Simulation summary

conversion of adsorbed CHCHCCHCHO and adsorbed oxygen into adsorbed CCHCCHCHO and adsorbed OH on Ru(0001) by optB88-vdW//rev-vdW-DF2 (remark: the same calculation in rev-vdW-DF2 missed its lab check) => transition-state energy relative to the separately adsorbed reactants 1.47 eV
gaseous Ge(acac)2, acac: acetylacetonato by ωB97M-V//PBE0-D3(BJ) => spin multiplicity 2S+1 of the electronic ground state 1
isolated Pd atom on free-standing monolayer 1H-MoS2 containing a tilt grain boundary of misorientation angle 21.8° made of 5- and 7-membered rings with S-S homoelemental bonds by r2SCAN+rVV10 (remark: not checked against measurements; a trap on the path costs more to leave; assumes that the spin changes freely; leaving the opening costs more) => through-sheet diffusion barrier from where the atom lands 0.72 eV
aqueous oxidation of the Si-C bond of SiF3-CH3 (a cluster model of a low-k organosilicate) by peracetic acid, stepwise oxidation mechanism, 3 additional explicit waters, etchant concentration 1 mol/L by ωB97M-V/SMD//B3LYP-D4 (remark: this method missed its lab check; probably too high, as this functional overestimates saddles with a long O-O bond) => electronic energy of the second transition state relative to the separated reactants (C-O forms, Si-C breaks and O-O breaks) 76.0 kJ/mol
4H-CSi, zinc-for-silicon substitution (Zn_{Si}), polytype 4H, site Si_h, q = -2, N_def = 1E20 cm^-3, carrier scattering excluded by r2SCAN + T-matrix and Boltzmann transport (remark: this method missed its lab check on dopants that give free carriers; the defect's scattering is probably a little low) => in-plane (⊥ c) lattice thermal conductivity at 300 K 212 W m⁻¹ K⁻¹, κph(300 K) along c 185 W m⁻¹ K⁻¹
(001)-(2×1) surface of Si, clean away from the reaction site, reaction SiH2Cl* → SiH2* + Cl* (decomposition of an adsorbed fragment; the group's Cl moves to a surface Si atom that is two bonds from its site, and its Si atom bonds to a surface Si atom that is bonded to its site) at neighbouring atoms of two dimers in one row (Si-SiH2Cl and Si-Cl), surface cell area 2.36 nm² by transition-state theory on RPBE//r2SCAN+rVV10 (remark: r2SCAN+rVV10 missed its lab check on barriers; a spin crossing wasn't calculated; its electronic state is in doubt) => log10 of the rate constant in s⁻¹ at 400 °C 6.8, log10 of the rate constant in s⁻¹ at 600 °C 8.0, log10 of the rate constant in s⁻¹ at 800 °C 8.8, log10 of the rate constant in s⁻¹ at 1000 °C 9.3
the transition state of the gas-phase addition Ta((CH3)3CN)(N(CH3)2)3 + H2 → TaH((CH3)3CNH)(N(CH3)2)3, singlet path by ωB97X-D3(BJ) => absolute value of the imaginary frequency 1506 cm⁻¹, internuclear distance R(Ta–H) of the additional bond between the two reactant fragments 1.94 Å, Ta-H Mayer bond order (extra bond between the reactants) 0.33, sum of Hirshfeld charges on the atoms of the first reactant 0.06 e
cubic BAs in F-43m, interstitial Ta by G0W0 from r2SCAN + r2SCAN relaxation energies (remark: a lower state may be missing; spin-orbit coupling matters here, and is left out; less sure for a partly filled d or f shell; a charge may not be stable; not converged with the cell's size; not checked against measurements) => E(2+/+) - E_VBM 0.24 eV
gas-phase reaction CuCp(vtms) → CuCp + SiMe3(vinyl), vtms: vinyltrimethylsilane by a collision-limit estimate on ωB97M(2)//PBE0-D3(BJ) (remark: not checked against measurements) => log10 of an upper bound on the high-pressure rate constant in s⁻¹ at 200 °C -4.7, log10 of an upper bound on the high-pressure rate constant in s⁻¹ at 300 °C -0.5, log10 of an upper bound on the high-pressure rate constant in s⁻¹ at 400 °C 2.4
first intermediate in the aqueous oxidation of the Si-H bond of Si(GeH3)(SiH3)(OH)-H (a cluster model of SiGe) by peracetic acid, 3 further explicit waters, etchant at 1 mol/L, multistep oxidation; at this point: adduct by B3LYP-D4/C-PCM => r(Si–H_leaving) 1.488 Å
aqueous Y-O scission with HF as the etching species (YCl2(H2O)-OY(OH)2(H2O) cluster for Y2O3), 3 extra explicit H2O, [etchant] = 1 M, incoming ligand coordinates to the metal first by ωB97M-V/C-PCM//B3LYP-D4 (remark: this method missed its lab check; the metal has fewer neighbors than in many solids, so may react far more easily than its film; the metal may hold too few waters; ωB97M-V's barriers on metals are below measured ones; forms with a further bridge, which can be much lower, were left out) => effective activation Gibbs energy at 25 °C (maximum rise above the lowest preceding minimum, reactants included) 80.1 kJ/mol, log₁₀(k_TST/s⁻¹) per bond (25 °C, [etchant] = 1 M) -1.2
Al0.67Sc0.33N in the NaCl (B1) structure with 18.8% silicon on the metal sites and compensating metal vacancies on 6.25% of them, cell and ions relaxed to zero stress, single Al20Sc16Si9N48 SQS cell by r2SCAN+rVV10 (remark: not checked against measurements) => a-axis lattice constant 4.213 Å